DFT (LDA) predicts that Ag₂SrTe₂ (No. 139) has an enthalpy of formation of -0.67 eV atom⁻¹.
r2SCAN+D3(BJ) predicts that CLa₅ (No. 166) has an enthalpy of formation of -0.11 eV atom⁻¹.
DFT-r2SCAN gives Mg₃O₄Zn (No. 47) ((001) plane strained biaxially by -1.2%) a length of lattice vector a of 2.949 Å, a cell parameter along the b axis of 4.163 Å, a lattice parameter c of 6.003 Å, a density of 4.559 g/cm^3, a mean distance to the closest neighbouring atom of 2.079 Å and a shortest Mg nearest-neighbour distance of 2.075 Å.
DFT-HSE06 gives BiCa₂Cs₂Sb (No. 99) (remark: without LO-TO splitting) a highest phonon wavenumber at q = 0 (without LO–TO splitting) of 187 1/cm.
DFT-PBEsol gives Pt₂ScSn (No. 139) a ρλ along the c-axis of 9.645 10⁻¹⁶ Ω m².
r2SCAN+rVV10 gives β-cristobalite O₂Si (No. 122) (ε_[110] = +2%, uniaxial) a strain energy of 0.283 meV atom⁻¹ and a uniaxial stress (tension positive) of 0.990 GPa.
DFT-r2SCAN gives GaIn₃Mg₂Pd₆ (No. 65) a density of 9.320 g/cm^3, a mean distance to the closest neighbouring atom of 2.714 Å, a length of lattice vector a of 4.500 Å, a cell parameter along the b axis of 13.54 Å, a lattice parameter c of 6.442 Å and a ⟨d_NN⟩ (Mg site, 8-fold coordination) of 2.746 Å.
DFT-r2SCAN predicts that Sr2MoWO6 (P-1) has a volume of 12.6 Å³ per atom.
DFT-PBEsol gives CTa (No. 189) (remark: without LO-TO splitting) a highest phonon wavenumber at q = 0 (without LO–TO splitting) of 819 1/cm.
HISS gives CuMgScZn (No. 216) (remark: without LO-TO splitting) a highest phonon wavenumber at q = 0 (without LO–TO splitting) of 264 1/cm.
DFT-r2SCAN gives CuGeZr (No. 194) an enthalpy of formation of -0.60 eV atom⁻¹.
AM05 predicts that LaPd2Al (P63/mmc) has an enthalpy of formation of -0.84 eV atom⁻¹.
DD-RSH-CAM+SOC predicts that Ag₂PbS₂Se₂Si (No. 42) has a theoretical band-gap energy of 1.97 eV.
WC gives Cu₂GaSi (No. 123) a theoretical band-gap energy of 0.00 eV.
PET-MAD-S 1.6 (machine-learned potential) gives Ti₃W₅ (No. 229) an incompressibility of 208 GPa.
DFT-HSE06 predicts that Hf2Bi (I4/mmm) (remark: without LO-TO splitting) has a highest phonon wavenumber at q = 0 (without LO–TO splitting) of 177 1/cm.
PET-OMAD-S (machine-learned potential) gives MgLa2O4 (Imma) a volume of 16.0 Å³ per atom.
r2SCAN+rVV10+SOC gives GaKMg₂S₄ (No. 121) a theoretical band-gap energy of 3.27 eV.
PBEsol+DMFT gives BiMnRu₂ (No. 225) (constrained to the MnRu₂Sb lattice) a maximum PM-phase persistent d-shell moment of 3.673 μB and a maximum short-time (τ = 0) d-shell moment of 3.810 μB.
HSE06+D3 predicts that Be₄S₃Se (No. 107) has a theoretical band-gap energy of 4.13 eV.
HISS predicts that AsCu₃KPRb₂ (No. 160) has a volume of 26.5 Å³ per atom.
DFT-HSE06 predicts that AuBaF₆K (No. 5) (constrained to the BaAgAuF₆ lattice) (remark: doubtful: this method may have relaxed the cell to another structure than the given one) has a theoretical band-gap energy of 3.55 eV.
LDA (VWN) gives As₂GeTe₄ (No. 166) (+2.4% equibiaxial strain in (0001), other strain components zero) a theoretical lowest direct band-gap energy E_dir of 0.236 eV.
MACE-MPA-0 (machine-learned potential) predicts that BiLiO₈W₂ (No. 82) (remark: without LO-TO splitting) has a highest phonon wavenumber at q = 0 (without LO–TO splitting) of 854 1/cm.